Calculated properties

aqueous species VO(C6H5O2)2(H2O)2⁺, distorted octahedral, singlet, ligand bound by 2 phenolic O and 1 phenolic OH, protonated at coordinated phenolic O and phenolic O; ligand, in any protonation state: catecholate / B3LYP-D4/C-PCM with no outer waters / computed V–O(phenol) bond length 1.813 Å / bond length from V to the ligand's phenolic OH 2.354 Å / V–O distance (terminal oxo) 1.571 Å / shortest V–O_w bond distance 2.057 Å / longest V–water bond distance 2.097 Å